With GGA-PBEsol, we obtain for ZnIr2Ga (space group Fm-3m) (on the lattice of ZnCo2Ga) a DOS near EF (about ±0.2 eV) of 0.185 states/eV per atom and an average band velocity magnitude at EF of 11.77 10⁵ m/s.
With r²SCAN, we obtain for tetragonal AlB2N3 (space group I-4m2) (at 6 GPa) (remark: without LO-TO splitting) a maximum zone-center phonon frequency (no LO-TO splitting) of 1147 cm^-1.
With PBEsol+D3(BJ), we obtain for tetragonal In4GeSb2S (space group I-42m) (remark: without LO-TO splitting) a maximum zone-center phonon frequency (no LO-TO splitting) of 229 cm^-1.
With RPA@r2SCAN, we obtain for Cr2Tl (space group I4/mmm) (remark: doubtful: it includes the strain energy of another functional's geometry) a formation enthalpy of 0.52 eV/atom.
With rev-vdW-DF2, we obtain for hexagonal BaLaGa4 (space group P6/mmm) a V/N of 26.0 Å³/atom.
With GGA-PBEsol, we obtain for trigonal Zn5S4Te (space group P3m1) (-1% uniaxial strain parallel to [1-100]) (remark: without LO-TO splitting) a maximum zone-center phonon frequency (no LO-TO splitting) of 337 cm^-1.
With r2SCAN+D3(BJ), we obtain for MoSnS2Se2 (space group P-6m2) a lowest optical phonon frequency at Γ (imaginary shown as negative) of 26.38 cm^-1.
Calculations on trigonal LiRhS2 (space group P-3m1) with GGA-PBEsol yield a V/N of 15.3 Å³/atom.
Calculations on orthorhombic NbTiC (space group Pmmn) with GGA-PBEsol yield a lowest optical phonon frequency at Γ (imaginary shown as negative) of 147.7 cm^-1.
With SOGGA, we obtain for FeNi3Al4 (space group P4/mmm) (remark: without LO-TO splitting) a maximum zone-center phonon frequency (no LO-TO splitting) of 375 cm^-1.
Calculations on LiAlS2 (space group P-4m2) with GGA-PBEsol yield a C33 of 69.15 GPa, a C44 of 20.60 GPa, a polycrystalline Poisson's ratio ν (Hill average) of 0.325, a longitudinal acoustic velocity (polycrystalline average) of 6.156 km s⁻¹, a transverse elastic wave velocity in the polycrystal of 3.132 km s⁻¹ and an elastic Debye temperature θD of 388.2 K.
With BEEF-vdW, we obtain for hexagonal ZrTiCSe (space group P-6m2) a formation enthalpy of -1.12 eV/atom.